Computed values

HfO2 (Pca21), Si on Hf's site next to interstitial H, charge 0, spin 1/2, about C1 symmetry, nucleus: Si with 3 O at 1.64 to 1.66 Å and 1 H at 1.88 Å, part of the defect and with the most spin / DD-PBE0 on HSE06 geometries (remark: this charge is never the stable one; the electron may be partly the host's own) / integrated spin magnetization in the atom's Voronoi volume: 0.390 electrons
4H-silicon carbide, Ga_{Si}–B_{Si}, 4H polytype, charge -1, spin 1/2, on the hexagonal site of Si and the hexagonal site of Si, about C1 symmetry, nucleus: Si with 4 C at 1.88 to 1.90 Å, 1.89 Å from the atom with the most spin / DD-PBE0 on HSE06 geometries / integrated spin magnetization in the atom's Voronoi volume: 0.005 electrons
silicon-I, Liᵢ–V_{Si}, charge +1, spin 1, about C3v symmetry, nucleus: Si with 4 Si at 2.35 to 2.39 Å, 6.68 Å from the atom with the most spin, mean of 3 alike / DD-PBE0 on HSE06 geometries / integrated spin magnetization in the atom's Voronoi volume: -0.008 electrons